PET-OMat-S (machine-learned potential) predicts that the orthorhombic KGeNO (100) surface in Pca21 (8.6 Å thick) has a surface energy of 0.8 J/m². r2SCAN meta-GGA gives the trigonal BiLa3S2 (11-20) surface in P-3m1 (8.6 Å thick) a density of states within about 0.2 eV of the Fermi level of 0.608 states/eV per atom. r²SCAN+SOC predicts that a neutral Pd-on-Ca antisite in Ca2Ir3PdGe4 in P-4m2 (30-atom cell, from the pure elements) (remark: doubtful: it includes the strain energy of another functional's geometry) has a defect formation energy of 2.5 eV. DFT-LDA predicts that the neutral scandium vacancy (VSc) (site 1 of 2) in hexagonal SnSc4C2Sb in P-6m2 (supercell size: 32 atoms, reference: pure elements) (remark: doubtful: it includes the strain energy of another functional's geometry) has a defect formation energy of 5.3 eV.